First-principles data

With RPBE//rev-vdW-DF2, we obtain for the reaction ZrCp2Cl2* + Al(N(CH3)2)2* → ZrCp2Cl* + Al(N(CH3)2)2Cl* on Al-terminated D023-ZrAl3(110) an activation barrier from the separately adsorbed reactants of 1.15 eV. With DD-RSH-CAM, we obtain for a Re_Zn center in inverse spinel SnZn₂O₄ [No. 91] (at the 4a Wyckoff position with 6 O nearest neighbours, average distance 2.13 Å) a distance from the Re atom to its nearest neighbour, O (charge +5) of 1.75 Å, a displacement of the Re atom from the lattice site (charge +5) of 0.11 Å, a distance from the Re atom to its nearest neighbour, O (charge +4) of 1.82 Å, a displacement of the Re atom from the lattice site (charge +4) of 0.02 Å, a distance from the Re atom to its nearest neighbour, O (charge +3) of 1.88 Å and a displacement of the Re atom from the lattice site (charge +3) of 0.05 Å. Calculations on a C atom (bonded to 2 N and C; one of 2 alike) of intact adsorbed bis(N,N'-diisopropylacetamidinato)magnesium on α-cristobalite SiO2(101) with 4.9 single silanols per nm² (coverage 0.61 per nm²) with r²SCAN on r²SCAN+rVV10 geometries (remark: at best metastable, as a reacted form is lower) yield a Bader charge of C (ground state) of 1.17 e, a Bader charge of C (with the core hole, counting its charge) of -0.20 e, an adsorbate's gain of Bader electrons with the core hole (which overstates the charge transfer) of 0.09 and a range of the initial-state C 1s shifts over the like atoms (highest less lowest) of 0.09 eV. With DD-PBE0, we obtain for the F_O defect in a-In-Zn-O (In/Zn = 1/5) (n-type limit (EF at the CBM), ½F₂ and ½O₂ reservoirs, O site with pre-defect bonds to Zn of 1.93, 1.99, 2.04 and 2.07 Å) (remark: a learned potential made the glass; not checked against measurements; one site in one model) a formation energy (charge +1) of -1.63 eV.